Calculated properties

Crystal & Space group & Case & Functional & Remark & Result & experiment \\
\hline
LiPoO₂Br & P2₁/m, #11 & (010) surface, t_film = 4.1 Å & BEEF-vdW & doubtful: it includes the strain energy of another functional's geometry & surface formation energy 0.3 J/m² & - \\
WZnAl2 & I-4m2 & (100) surface, 9.2 Å film & HSEsol & - & density of electronic states g(E) within roughly 0.2 eV on either side of the Fermi level 0.235 states/eV per atom & - \\
tetragonal TlS & I4/mcm, #140 & - & SCAN & doubtful: it includes the strain energy of another functional's geometry & formation enthalpy -0.3 eV/atom & formation enthalpy = -52.72 kJ/mol (298 K) \\
Zr₄Pd₃PtIn₈ & I4/mmm, #139 & - & PET-OMat-S (machine-learned potential) & - & bulk modulus 103 GPa & - \\
ordered Sn₀.₆Si₀.₁Ge₀.₃ & R3m, #160 & - & HSE & doubtful: it includes the strain energy of another functional's geometry & Sn₃Ge₂–Sn₃Si₂ mixing energy (R3m endmembers as reference) -0.101 meV atom⁻¹ & - \\
Hf₂N₂O & P2₁/m, #11 & (010) surface, t_film = 6.8 Å & BEEF-vdW & - & ionization potential (IP) 4.6 eV & - \\
YSc₅InN₇ & Cm, #8 & neutral N vacancy defect (site 2 of 7), calculated in a cell of 28 atoms & r²SCAN & - & calculated largest gap near EF 0.579 eV; calculated energy separation between the highest filled and lowest empty states 0.000 eV & - \\
Zn₁₂Si₅GeO₂₄ & P1, #1 & - & HSE & doubtful: it includes the strain energy of another functional's geometry & formation enthalpy -2.1 eV/atom & - \\
GeS₂ & Fdd2, #43 & B on the Ge site (site 1 of 2), substitution level 1/12 & HSE & - & calculated largest gap near EF 1.720 eV; calculated energy separation between the highest filled and lowest empty states 1.631 eV; total spin moment per cell 1 μB; largest local magnetic moment (spin contribution) 0.273 μB & undoped GeS2 (phase not stated): band gap = 3.4 eV \\
Sc₈Hf₂Zr & P1̄, #2 & (100) surface, t_film = 15.8 Å & GGA-PBEsol & - & work function φ 3.1 eV & - \\
Pd3NiSi2Ge2 & Pm & - & PET-OMat-S (machine-learned potential) & - & polycrystalline shear wave velocity 2.481 km/s; Debye temperature (elastic) 335.3 K & - \\
VRh & Cmmm, #65 & (100) surface, t_film = 17.3 Å & r²SCAN & - & density of electronic states g(E) within roughly 0.2 eV on either side of the Fermi level 0.967 states/eV per atom & - \\